Simulation summary

DFT-r2SCAN predicts that a Zn atom (neighbours O at 1.93, 2.04, 2.12 and 2.15 Å; H at 1.77 Å; nearest metal Zn at 2.66 Å; 1.77 Å from the defect) at interstitial H (charge -1; as H on metal; nearest metals Zn at 1.8 Å, Zn at 1.9 Å, In at 2.1 Å, Zn at 2.9 Å and Zn at 3.0 Å) in a-In-Zn-O (cation ratio In:Zn = 1:3) (remark: such values missed their lab check; a learned potential made the glass; usually not the lowest form at this charge; the sign means little, as η is near 1) has a ⁶⁷Zn quadrupolar coupling constant C_Q of 7.3 MHz and an EFG asymmetry parameter η of 0.97.
transition-state theory on ωB97M-V//r2SCAN+rVV10 gives the reaction Ru(tmm)(CO)3 → Ru(tmm)(CO)2* + CO (Ru(tmm)(CO)3 = tricarbonyl(trimethylenemethane)ruthenium) at a full inhibitor layer of ethanol (bound by EtOH + OH* → C2H5O* + H2O; 4.1 per nm²) on a-TiO2 slab with 4.1 surface OH per nm² (lateral cell area 1.46 nm², under 10 Pa of gas) (remark: not checked against measurements; one patch of a glass that a learned potential made; with estimated vibrations) a log10 of the forward rate constant from the adsorbed state (s⁻¹) at 250 °C of -4.9.
DD-PBE0 on HSE06 geometries gives F on O's site next to Li on Zn's site in InGaZnO4 [P2/m] (Ga and Zn ordered in rows, charge +2, spin 1, on the O site with 3 In and 1 Zn at a mean 2.12 Å, about C1 symmetry, nucleus: In with 6 O at 2.14 to 2.23 Å, 4.56 Å from the atom with the most spin) a quadrupolar coupling constant CQ of ¹¹⁵In of 160 MHz and an atomic spin population (Voronoi partitioning) of -0.001 electrons.
ωB97M-V//ωB97X-D3(BJ) gives gaseous SnH2(py) (name: dihydrido(pyridine)tin) a Sn 5p character of the orbital vacated on vertical ionization of 57 %, a Sn 5s character of the orbital vacated on vertical ionization of 23 %, a H 1s character of the orbital vacated on vertical ionization of 17 % and a root-mean-square radius of the orbital emptied on vertical ionisation of 1.8 Å.
rev-vdW-DF2 gives the loss of one H atom from adsorbed CHNH2 to the Co(0001) surface, leaving CNH2* and H* (remark: this method missed its lab check; the program warned about an electronic state) a barrier height from the adsorbed reactant to the transition state of 0.11 eV.
LAK on r2SCAN geometries predicts that an O atom (neighbours Ga at 1.84 Å (which has 4 O), Ga at 1.90 Å (5 O), Ga at 2.16 Å (4 O), Ga at 2.25 Å (5 O); 2.34 Å from the defect) at an O vacancy (charge +1; the missing O was bonded to 1 In, 2 Ga and 1 Zn; nearest metals Ga at 1.8 Å, Ga at 2.3 Å, In at 2.3 Å, Zn at 2.8 Å and Ga at 3.4 Å) in amorphous phase of In-Ga-Zn-O with 2:3:1 cation stoichiometry (remark: not checked against measurements; a learned potential made the glass; this form is never the stable one in HSE06) has an isotropic ¹⁷O hyperfine constant a_iso of -51.4 MHz, a principal value of A(¹⁷O) with the smallest magnitude of -41.9 MHz, a ¹⁷O hyperfine tensor eigenvalue of second-largest magnitude of -42.1 MHz and an oxygen-17 principal hyperfine parameter A of largest magnitude of -70.1 MHz.
DFT-PBEsol gives rutile-phase TiO2 containing 2 Zn and 4 Ta in place of Ti atoms per 12 formula units (lowest arrangement found, stress-free, space group Cmm2, the ideal rutile cell's axes a ≤ b) (remark: the same calculation in PBEsol on the r2SCAN+rVV10 structure missed its lab check) an a-axis high-frequency permittivity ε∞ of 6.34, a relative permittivity at optical frequencies for E ∥ b of 6.34 and a high-frequency dielectric constant along c of 6.66.
ωB97X-D3(BJ) predicts that the gas-phase reaction Hf(CH3O)(MeCp)2(CH3) + cyclo[NHSiH2NHSiH2] → Hf(NHSiH2NHSiH2CH3)(CH3O)(MeCp)2 (second reactant: a molecular model of a silazane ring of two Si; surface modeled: silicon nitride) (remark: a structure keeps a stray imaginary mode) has an entropy change from separated reactants to the transition state on the singlet potential energy surface at 298 K and 1 bar of -218.3 J/(mol K) and a ΔZPE‡ (singlet, relative to separated reactants) of 11.1 kJ/mol.
vdW-DF2 gives HfCl4 on TiN(111) with the next N layer replaced by a full layer of O (adsorbed without dissociation, 1.08/nm²) (remark: not checked against measurements; an idealized termination; at best metastable, as a reacted form is lower in r2SCAN+rVV10) an adsorption energy E_ads (negative = exothermic) of -0.44 eV.
transition-state theory on HSE06-D3(BJ)//r2SCAN+rVV10 predicts that the reaction [C2H3O2]* + HfCp2Cl2 → Cl* + [C2H3O2]Hf(C5H5)2Cl* (HfCp2Cl2 = dichlorobis(cyclopentadienyl)hafnium) at a full inhibitor layer of acetic acid (bound by AcOH + OH* → C2H3O2* + H2O; 6.7 per nm²) on a-HfO2 slab with 6.7 surface OH per nm² (lateral cell area 1.19 nm², under 10 Pa of gas) (remark: not checked against measurements; a higher saddle may lie on the way; an unconfirmed saddle; in the adsorbed product the ligand only bridges to the surface; one patch of a glass that a learned potential made; the product can fall back, so it assumes a further step that takes 1 s; with estimated vibrations) has a log10(r_net / s⁻¹) per site at 150 °C, competing reactions neglected of -17.7, a log10(r_net / s⁻¹) per site at 250 °C, competing reactions neglected of -17.2 and a log10(r_net / s⁻¹) per site at 350 °C, competing reactions neglected of -16.9.
PBEsol ΔSCF on r2SCAN+rVV10 geometries predicts that an N atom (bonded to 2 C and Zr, and to Si of the surface; one of 2 alike) of intact adsorbed Zr(NMe2)4 on pristine p(2×2)-reconstructed Si(100) with buckled dimers (areal coverage of 0.85 per square nanometer) (remark: not checked against measurements) has a N 1s core-electron binding energy shift (ΔCEBE) from N attached to 2 C and one Zr in gaseous Zr(N(CH3)2)4 of 1.27 eV.
HSE06 on r2SCAN geometries gives an extra Pb atom in amorphous Si3N4 (charge 0, mean over cells' lowest sites) (remark: not checked against measurements; a learned potential made the glass; the guest binds to a flaw of the glass in some cells) a solution energy referenced to the isolated Pb atom of -0.88 eV.
r2SCAN + Boltzmann transport gives pristine Si-terminated (100) surface of MnP-type NiSi (terminated with the top layer 0.73 Å above the next ((Si)) layer, (1×1) surface cell) (remark: this method missed its lab check on pure metals) a non-specularity 1 − p of electron scattering (0 if specular) of 0.327, a thickness-normalized surface resistivity contribution, Δρ·t per surface, thick film, current-direction average of 7.78 μΩ cm nm, a thickness-normalised excess resistivity Δρ·d for one surface of a thick film, current in the [010] direction of 9.91 μΩ cm nm, a thickness-normalised excess resistivity Δρ·d for one surface of a thick film, current in the [001] direction of 5.67 μΩ cm nm, a pre-relaxation diffuseness 1 - p of electron scattering (0 if perfectly specular) of 0.446 and a resistivity increase due to surface scattering times film thickness, per surface, for thick films with specularity set to zero of 23.83 μΩ cm nm.
RPBE ΔSCF on r2SCAN+rVV10 geometries gives a C atom (in C4H9S; bonded to 3 H and C) of reacted BuSH (split into C4H9S (on Mo) and H (on Mo)) on bare Mo(110) surface (areal coverage of 0.89 per square nanometer) (remark: not checked against measurements; other products may be lower; the hole is probably overscreened in this small cell) a core-level C 1s binding-energy shift (relative to C bonded to 3 H and C in gaseous BuSH, after adding the adsorbate-free surface's work function) of -1.33 eV.
a collision-limit estimate on r2SCAN-D4//PBE0-D3(BJ) gives the gas-phase reaction MoOBr3 → MoOBr2 + Br (remark: not checked against measurements) a log10 k∞ (s⁻¹), upper bound, 200 °C of -15.6, a log10 k∞ (s⁻¹), upper bound, 300 °C of -10.0 and a log10 k∞ (s⁻¹), upper bound, 400 °C of -6.1.
PBEsol ΔSCF on r2SCAN+rVV10 geometries gives an N atom (in C7H20NSi, which has no bond to the surface; bonded to H, 2 C and Si) of reacted SiMe3(NEt2) (turned into C7H20NSi (with H from the slab, with no bond to the surface)) on H_fcc/Ru(0001) at θ_H = 1 (areal coverage of 0.99 per square nanometer) (remark: not checked against measurements; other products may be lower; the hole is probably overscreened in this small cell; a charge-transfer final state, so the main line may lie higher) a core-level N 1s binding-energy shift (relative to N bonded to 2 C and Si in gaseous SiMe3(NEt2), after adding the adsorbate-free surface's work function) of 3.18 eV.